| compound | system | theory | remark | minimum adsorbate–surface Cu–Al distance [Å] | minimum adsorbate–surface O–Al distance [Å] | minimum adsorbate–surface C–Al distance [Å] | longest C-C bond length in the adsorbate [Å] | longest carbon-oxygen bond length in the adsorbate [Å] | Cu-P bond length of the adsorbed species [Å] |
|---|---|---|---|---|---|---|---|---|---|
| Cu(P(CH3)3)(acac) adsorbed on Al-terminated θ-CuAl2(001) | acac: acetylacetonate | rev-vdW-DF2 | a bond is so stretched that an adsorbate may be little more than its pieces | 2.42 | 1.84 | 2.08 | 1.52 | 1.52 | 2.25 |